Calculated properties

[r²SCAN] Ti4Cd2O in C2/m: ΔE_f = -0.80 eV/atom
[r²SCAN] Pt2Ge3 in Pnma: ΔE_f = -0.41 eV/atom
[r²SCAN] RuBe3 in I4/mmm: ΔE_f = -0.35 eV/atom
[r2SCAN+rVV10] NaScTe2 in R-3m: ΔE_f = -1.41 eV/atom
[r²SCAN] Li5Sn2 in R-3m: ΔE_f = -0.44 eV/atom [expt.: formation enthalpy = -282 kJ/mol, or -0.417 eV/atom (δ)]
[r²SCAN] Y2Mn3RuGe4 in P-4m2: ΔE_f = -0.64 eV/atom
[r²SCAN] Hf16Ti16C32F in R3m, spin-unpolarized: ΔE_f = -0.94 eV/atom
[r²SCAN] SrNi2Sb2 in I4/mmm: ΔE_f = -0.56 eV/atom